DFT results

Formula  Space group  Case  Method  Remark  Result
SrRh2O6  P-31m  -  AM05  -  density of states within about 0.4 eV of the Fermi energy 0.791 states/eV per atom; DOS spin polarization near EF 2.24 %; max. atomic spin moment ms 0.520 Bohr magnetons
aluminum oxide  P2_1/c, No. 14  (010) slab, 18.0 Å film  WC  -  VBM depth below vacuum 7.31 eV
Cu4IrHf  F-43m, No. 216  Nb atom occupying a Hf lattice site (NbHf), 1 in 4  PET-OMAD-S (machine-learned potential)  -  substitutional energy 0.85 eV
PtSnV2Se8  C2/m  sheet, 1 layer  rVV10  -  density of states within about 0.2 eV of the Fermi energy 0.539 states/eV per atom; DOS spin polarization near EF 79.71 %; max. atomic spin moment ms 1.213 Bohr magnetons
InPd3  Pm-3m, No. 221  (311) slab, 6.0 Å film  r2SCAN  -  surface energy 1.48 J m⁻²
PdCs2I2Br4  I4/mmm, No. 139  Se atom occupying a Br lattice site (SeBr), 1 in 16  SevenNet-l3i5 (machine-learned potential)  -  substitutional energy 1.01 eV
B4P2AsSb  R3m  (11-20) surface, 6.7 Å film  r²SCAN+D4  -  VBM depth below vacuum 5.35 eV
CeO  Fm-3m  (001) surface, 14.8 Å film  GAM  -  density of states within about 0.2 eV of the Fermi energy 4.794 states/eV per atom
InScS2  R-3m, No. 166  (11-20) slab, 3.7 Å film  TASK  -  electron affinity 2.79 eV
SnPd2La2  -  thin (100)-oriented layer, about 12 Å thick (on the ordered crystal's own axes), with Lu for the outermost La  v2-sregTM  -  E_vac − EF 3.48 eV
zirconium monophosphide  R3m, No. 160  neutral interstitial Zr (Zr_i), 28-atom cell, P-rich  SG4  doubtful: it includes the strain energy of another functional's geometry  ΔEf 5.97 eV
NaFeS2O8  C2/m  neutral H interstitial, 36-atom cell, from the pure elements  HSE06  not the ground state; doubtful: it includes the strain energy of another functional's geometry  ΔEf -0.13 eV